Calculations on a neutral Ti-on-Pt antisite in Ti2PtSi2 (P4/mbm) (30-atom cell, from the pure elements) with GGA-PBEsol yield an E_form of 1.4 eV.
Calculations on a neutral vacancy on the germanium sublattice (site 1 of 2) in SnGe3Se8 (C2) (36-atom cell, from the pure elements) with r2SCAN+D3(BJ)-ATM+SOC (remark: doubtful: it includes the strain energy of another functional's geometry) yield an E_form of 3.0 eV.
Calculations on a neutral H interstitial in IrAl5 (I4/mcm) (24-atom cell, Ir-rich) with r2SCAN meta-GGA yield an E_form of 0.1 eV.
Calculations on a neutral Zr vacancy (11-fold site) in Zr6SnBi2 (P31m) (27-atom cell, from the pure elements) with GGA-PBEsol yield an E_form of 2.1 eV.
Calculations on a neutral vacancy on the sulfur sublattice (next to 3 Mg and 1 Zn) in Mg2HgZn2S5 (Cm) (30-atom cell, from the pure elements) with HSE06 hybrid DFT (remark: doubtful: it includes the strain energy of another functional's geometry) yield an E_form of 4.1 eV.
Calculations on a neutral tin-on-zirconium antisite defect (next to 3 C) in Zr4Sn2CN (P-3m1) (32-atom cell, from the pure elements) with r2SCAN+SOC yield an E_form of 4.5 eV.
With PET-OMat-S (machine-learned potential), we obtain for a neutral vacancy on the sulfur sublattice in Pd2Te2SeS (P21) (24-atom cell, from the pure elements) (remark: doubtful: it includes the strain energy of another functional's geometry) an E_form of 1.4 eV.
With r2SCAN meta-GGA, we obtain for neutral interstitial hydrogen in Li5IrO4 (C2/m) (30-atom cell, from the pure elements) (remark: doubtful: it includes the strain energy of another functional's geometry) an E_form of 0.2 eV.
With GGA-PBEsol, we obtain for a neutral vacancy on the oxygen sublattice in MnO (R-3m) (under -3.6% of biaxial strain in the (0001) plane, 28-atom cell, O-rich) (remark: doubtful) an E_form of 3.7 eV.
With r2SCAN+D3(BJ)-ATM, we obtain for a neutral vacancy on the mercury sublattice in Cd2HgSe3 (P21) (24-atom cell, from the pure elements) (remark: doubtful: it includes the strain energy of another functional's geometry) an E_form of 2.7 eV.
With HSE06 hybrid DFT, we obtain for a neutral zinc self-interstitial in Sr2AgZn4Ga3 (P-4m2) (30-atom cell, from the pure elements) (remark: doubtful: it includes the strain energy of another functional's geometry) an E_form of 1.7 eV.
Calculations on a neutral vacancy on the copper sublattice (12-fold site) in YCu3Ga2 (P63/mmc) (36-atom cell, from the pure elements) with PET-MAD-S 1.6 (machine-learned potential) yield an E_form of 1.3 eV.
With GGA-PBEsol, we obtain for a neutral vacancy on the beryllium sublattice in BeGaAlSe4 (I-4) (56-atom cell, from the pure elements) an E_form of 2.9 eV.
Calculations on a neutral vacancy on the silicon sublattice (next to 1 Ge and 3 Sn) in Si4GeSn3 (R3) (32-atom cell, from the pure elements) with PET-OMat-S (machine-learned potential) yield an E_form of 0.5 eV.
With r2SCAN+D3(BJ), we obtain for a neutral Hf vacancy (site 4 of 4) in Hf4S5Te3 (Pm) (24-atom cell, from the pure elements) an E_form of 5.3 eV.
Calculations on a neutral tellurium-on-gallium antisite defect in BaGa2Se2Te2 (Cccm) (42-atom cell, from the pure elements) with PET-MAD-S 1.6 (machine-learned potential) yield an E_form of 2.9 eV.